DFT results

| formula | case | functional | remark | result |
|---|---|---|---|---|
| S–Tl pair (neutral atoms, isolated) | lowest electronic state found, classical scattering by the repulsive part of the potential, by centre-of-mass energy | scalar-relativistic ωB97M-V | not checked against measurements | momentum-transfer cross section at 100 eV 4.34 Å²; momentum-transfer cross section at 300 eV 2.70 Å²; momentum-transfer cross section at 1000 eV 1.46 Å²; momentum-transfer cross section at 3000 eV 0.743 Å² |
| Cd–Ta pair (neutral atoms, isolated) | lowest electronic state found, classical scattering by the repulsive part of the potential, by centre-of-mass energy | scalar-relativistic LDA | not checked against measurements | momentum-transfer cross section at 100 eV 5.24 Å²; momentum-transfer cross section at 300 eV 3.40 Å²; momentum-transfer cross section at 1000 eV 1.99 Å²; momentum-transfer cross section at 3000 eV 1.13 Å² |
| an isolated pair of neutral H and Cd atoms | lowest electronic state found, classical scattering by the repulsive part of the potential, by centre-of-mass energy | scalar-relativistic ωB97M-V | not checked against measurements | momentum-transfer cross section at 100 eV 1.07 Å²; momentum-transfer cross section at 300 eV 0.523 Å²; momentum-transfer cross section at 1000 eV 0.192 Å²; momentum-transfer cross section at 3000 eV 0.0614 Å² |
| B–Nb pair (neutral atoms, isolated) | lowest electronic state found, classical scattering by the repulsive part of the potential, by centre-of-mass energy | scalar-relativistic r2SCAN | not checked against measurements | momentum-transfer cross section at 100 eV 2.36 Å²; momentum-transfer cross section at 300 eV 1.34 Å²; momentum-transfer cross section at 1000 eV 0.605 Å²; momentum-transfer cross section at 3000 eV 0.256 Å² |
| an isolated pair of neutral Ni and Pb atoms | lowest electronic state found, classical scattering by the repulsive part of the potential, by centre-of-mass energy | scalar-relativistic ωB97M-V | not checked against measurements | momentum-transfer cross section at 100 eV 4.71 Å²; momentum-transfer cross section at 300 eV 3.04 Å²; momentum-transfer cross section at 1000 eV 1.70 Å²; momentum-transfer cross section at 3000 eV 0.944 Å² |
| an isolated pair of neutral F and Ti atoms | lowest electronic state found, classical scattering by the repulsive part of the potential, by centre-of-mass energy | scalar-relativistic LDA | not checked against measurements | momentum-transfer cross section at 100 eV 2.11 Å²; momentum-transfer cross section at 300 eV 1.24 Å²; momentum-transfer cross section at 1000 eV 0.611 Å²; momentum-transfer cross section at 3000 eV 0.254 Å² |
| He–Hg pair (neutral atoms, isolated) | lowest electronic state found, classical scattering by the repulsive part of the potential, by centre-of-mass energy | scalar-relativistic Hartree-Fock | not checked against measurements | momentum-transfer cross section at 100 eV 1.87 Å²; momentum-transfer cross section at 300 eV 0.960 Å²; momentum-transfer cross section at 1000 eV 0.415 Å²; momentum-transfer cross section at 3000 eV 0.165 Å² |
| He–Cl pair (neutral atoms, isolated) | lowest electronic state found, classical scattering by the repulsive part of the potential, by centre-of-mass energy | scalar-relativistic ωB97M-V | not checked against measurements | momentum-transfer cross section at 100 eV 1.12 Å²; momentum-transfer cross section at 300 eV 0.536 Å²; momentum-transfer cross section at 1000 eV 0.178 Å²; momentum-transfer cross section at 3000 eV 0.0514 Å² |
| Ne–Fe pair (neutral atoms, isolated) | lowest electronic state found, classical scattering by the repulsive part of the potential, by centre-of-mass energy | scalar-relativistic r2SCAN | not checked against measurements | momentum-transfer cross section at 100 eV 2.54 Å²; momentum-transfer cross section at 300 eV 1.39 Å²; momentum-transfer cross section at 1000 eV 0.660 Å²; momentum-transfer cross section at 3000 eV 0.302 Å² |
| Be–Si pair (neutral atoms, isolated) | lowest electronic state found, classical scattering by the repulsive part of the potential, by centre-of-mass energy | scalar-relativistic LDA | not checked against measurements | momentum-transfer cross section at 100 eV 1.55 Å²; momentum-transfer cross section at 300 eV 0.750 Å²; momentum-transfer cross section at 1000 eV 0.283 Å²; momentum-transfer cross section at 3000 eV 0.0897 Å² |
| an isolated pair of neutral Ag atoms | lowest electronic state found, classical scattering by the repulsive part of the potential, by centre-of-mass energy | scalar-relativistic LDA | not checked against measurements | momentum-transfer cross section at 100 eV 5.19 Å²; momentum-transfer cross section at 300 eV 3.35 Å²; momentum-transfer cross section at 1000 eV 1.87 Å²; momentum-transfer cross section at 3000 eV 1.04 Å² |
| Br–Ir pair (neutral atoms, isolated) | lowest electronic state found, classical scattering by the repulsive part of the potential, by centre-of-mass energy | scalar-relativistic PBE0 | not checked against measurements | momentum-transfer cross section at 100 eV 4.81 Å²; momentum-transfer cross section at 300 eV 3.19 Å²; momentum-transfer cross section at 1000 eV 1.82 Å²; momentum-transfer cross section at 3000 eV 1.01 Å² |
| an isolated pair of neutral Kr and Sb atoms | lowest electronic state found, classical scattering by the repulsive part of the potential, by centre-of-mass energy | scalar-relativistic PBE0 | not checked against measurements | momentum-transfer cross section at 100 eV 5.36 Å²; momentum-transfer cross section at 300 eV 3.28 Å²; momentum-transfer cross section at 1000 eV 1.81 Å²; momentum-transfer cross section at 3000 eV 0.942 Å² |
| an isolated pair of neutral Cl and Sb atoms | lowest electronic state found, classical scattering by the repulsive part of the potential, by centre-of-mass energy | scalar-relativistic r2SCAN | not checked against measurements | momentum-transfer cross section at 100 eV 4.48 Å²; momentum-transfer cross section at 300 eV 2.65 Å²; momentum-transfer cross section at 1000 eV 1.37 Å²; momentum-transfer cross section at 3000 eV 0.660 Å² |
| Ar–Sr pair (neutral atoms, isolated) | lowest electronic state found, classical scattering by the repulsive part of the potential, by centre-of-mass energy | scalar-relativistic Hartree-Fock | not checked against measurements | momentum-transfer cross section at 100 eV 4.66 Å²; momentum-transfer cross section at 300 eV 2.60 Å²; momentum-transfer cross section at 1000 eV 1.22 Å²; momentum-transfer cross section at 3000 eV 0.580 Å² |
| Fe–Hg pair (neutral atoms, isolated) | lowest electronic state found, classical scattering by the repulsive part of the potential, by centre-of-mass energy | scalar-relativistic MP2 | not checked against measurements; less sure, as one determinant describes the pair poorly | momentum-transfer cross section at 100 eV 4.64 Å²; momentum-transfer cross section at 300 eV 2.88 Å² |
| Be–Lu pair (neutral atoms, isolated) | lowest electronic state found, classical scattering by the repulsive part of the potential, by centre-of-mass energy | scalar-relativistic MP2 | not checked against measurements; less sure, as one determinant describes the pair poorly | momentum-transfer cross section at 100 eV 2.36 Å²; momentum-transfer cross section at 300 eV 1.30 Å²; momentum-transfer cross section at 1000 eV 0.603 Å²; momentum-transfer cross section at 3000 eV 0.266 Å² |
| F–Mo pair (neutral atoms, isolated) | lowest electronic state found, classical scattering by the repulsive part of the potential, by centre-of-mass energy | scalar-relativistic r2SCAN | not checked against measurements | momentum-transfer cross section at 100 eV 2.69 Å²; momentum-transfer cross section at 300 eV 1.64 Å²; momentum-transfer cross section at 1000 eV 0.851 Å²; momentum-transfer cross section at 3000 eV 0.389 Å² |
| S–Y pair (neutral atoms, isolated) | lowest electronic state found, classical scattering by the repulsive part of the potential, by centre-of-mass energy | scalar-relativistic MP2 | not checked against measurements; less sure, as one determinant describes the pair poorly | momentum-transfer cross section at 100 eV 4.04 Å²; momentum-transfer cross section at 300 eV 2.41 Å²; momentum-transfer cross section at 1000 eV 1.15 Å²; momentum-transfer cross section at 3000 eV 0.550 Å² |
| Li–Mn pair (neutral atoms, isolated) | lowest electronic state found, classical scattering by the repulsive part of the potential, by centre-of-mass energy | scalar-relativistic PBE0 | not checked against measurements | momentum-transfer cross section at 100 eV 1.49 Å²; momentum-transfer cross section at 300 eV 0.734 Å²; momentum-transfer cross section at 1000 eV 0.297 Å²; momentum-transfer cross section at 3000 eV 0.111 Å² |
| S–Ti pair (neutral atoms, isolated) | lowest electronic state found, classical scattering by the repulsive part of the potential, by centre-of-mass energy | scalar-relativistic MP2 | not checked against measurements | momentum-transfer cross section at 100 eV 3.17 Å²; momentum-transfer cross section at 300 eV 1.90 Å²; momentum-transfer cross section at 1000 eV 0.885 Å²; momentum-transfer cross section at 3000 eV 0.391 Å² |
| Si–S pair (neutral atoms, isolated) | lowest electronic state found, classical scattering by the repulsive part of the potential, by centre-of-mass energy | scalar-relativistic LDA | not checked against measurements | momentum-transfer cross section at 100 eV 2.95 Å²; momentum-transfer cross section at 300 eV 1.58 Å²; momentum-transfer cross section at 1000 eV 0.720 Å²; momentum-transfer cross section at 3000 eV 0.295 Å² |
| an isolated pair of neutral N and Si atoms | lowest electronic state found, classical scattering by the repulsive part of the potential, by centre-of-mass energy | scalar-relativistic PBE0 | not checked against measurements; the basis may hold a barely bound electron too tightly | momentum-transfer cross section at 3000 eV 0.156 Å² |
| Sc–Hg pair (neutral atoms, isolated) | lowest electronic state found, classical scattering by the repulsive part of the potential, by centre-of-mass energy | scalar-relativistic ωB97M-V | not checked against measurements | momentum-transfer cross section at 100 eV 4.65 Å²; momentum-transfer cross section at 300 eV 2.86 Å²; momentum-transfer cross section at 1000 eV 1.58 Å²; momentum-transfer cross section at 3000 eV 0.838 Å² |